Computed values

When HfZrO4 (Pmn21) is calculated with MACE-MPA-0 (machine-learned potential), the E_form is -3.52 eV atom⁻¹.